Simulation summary

A Mo substitutional on Co (MoCo) in CsCl-type CoAl (sublattice concentration 1/16) was studied in r2SCAN+rVV10, where its density of states within about 0.4 eV of the Fermi level equals 0.442 states/eV per atom.

Within vdW-DF2, In₄AlAsSb₄ (Imm2) (remark: doubtful: it includes the strain energy of another functional's geometry) is found to have a formation energy of -0.1 eV/atom.

Within r2SCAN, the Ir-Ag-Pt-Cu compound Ir₈AgPtCu₂ (Imm2) is found to have a theoretical band gap of 0.0 eV.

Within v2-sregTM, a (1 1 0) slab of Yb-Pd-Bi compound YbPdBi (F4̄3m) (11.7 Å thick layer) (remark: doubtful) is found to have a density of states within about 0.2 eV of the Fermi level of 0.689 states/eV per atom.

Within r2SCAN, a neutral B antisite on the Ge site (BGe) in Co₆BGe₂ (P6̄2m) (calculated in a cell of 27 atoms) is found to have a mean outward shift of the defect site's first shell of neighbours of -0.118 Å and a largest shift of a host atom of 0.266 Å.

A neutral vanadium antisite on the Ru site (14-fold site) in V-Mo-Ru compound V₂MoRu₃ (P4/mmm) (24-site supercell, all Δμ = 0 relative to the elemental phases) was studied in PBEsol, where its formation energy equals -0.6 eV.

ordered Sr₂.₅Ca₀.₅Sn₅ (Amm2) was studied in PBEsol, where its bulk modulus equals 37 GPa.

Ti2PS2 (R-3m) was studied in TM, where its density of states within about 0.4 eV of the Fermi level equals 0.440 states/eV per atom.